We ran r2SCAN+rVV10 on an adsorbed Ir monomer on clean NiSi(010) (Miller indices referred to the Pnma cell with shortest edge b) (remark: this method missed its lab check on metal adatoms; the thin slab distorts; the surface is metastable, as it has a lower form; one such structure, met by chance) and found that its ΔE_ads relative to the free atom, after incorporation into or rearrangement of the surface is -8.393 eV. We ran r2SCAN+rVV10 on a single Ru adatom on Ag(110) (remark: this method missed its lab check on metal adatoms; one such structure, met by chance) and found that its ΔE_ads relative to the free atom, after incorporation into or rearrangement of the surface is -3.810 eV. When a single Ir adatom on bare Ge(100), with buckled dimers (p(2×2)) is calculated with r2SCAN+rVV10 (remark: this method missed its lab check on metal adatoms; a lower site may have been missed; one such structure, met by chance), the ΔE_ads relative to the free atom, after incorporation into or rearrangement of the surface is -6.845 eV. When a single Mo adatom on Ru(0001) with 0.25 ML Pb substituted into the top layer is calculated with DFT (PBEsol) (remark: the same calculation in r2SCAN+rVV10 missed its lab check on metal adatoms; the added element's arrangement is assumed; one such structure, met by chance), the ΔE_ads relative to the free atom, after incorporation into or rearrangement of the surface is -7.863 eV. We ran r2SCAN+rVV10 on isolated Mo_ad on H:Si(100)-(2×1) (one Si–H bond per dimer atom) (remark: this method missed its lab check on metal adatoms; one such structure, met by chance) and found that its ΔE_ads relative to the free atom, after incorporation into or rearrangement of the surface is -3.420 eV. When an isolated Ir adatom on two pseudomorphic Cu layers grown on Ir(111) is calculated with r2SCAN+rVV10 (remark: this method missed its lab check on metal adatoms; the program warned about an electronic state; the added element's arrangement is assumed; one such structure, met by chance), the ΔE_ads relative to the free atom, after incorporation into or rearrangement of the surface is -6.278 eV. We ran r2SCAN+rVV10 on a single Co adatom on Cu(100) with 0.25 ML Sn substituted into the top layer (remark: this method missed its lab check on metal adatoms; the added element's arrangement is assumed; one such structure, met by chance) and found that its ΔE_ads relative to the free atom, after incorporation into or rearrangement of the surface is -3.846 eV. When a single Mo adatom on Co(0001) with 0.25 ML In substituted into the top layer is calculated with RPBE (remark: the same calculation in r2SCAN+rVV10 missed its lab check on metal adatoms; the added element's arrangement is assumed; one such structure, met by chance), the ΔE_ads relative to the free atom, after incorporation into or rearrangement of the surface is -4.747 eV. When a single Ir adatom on 4H-SiC(0001), with one H on each top Si atom is calculated with r2SCAN+rVV10 (remark: this method missed its lab check on metal adatoms; one such structure, met by chance), the ΔE_ads relative to the free atom, after incorporation into or rearrangement of the surface is -4.748 eV.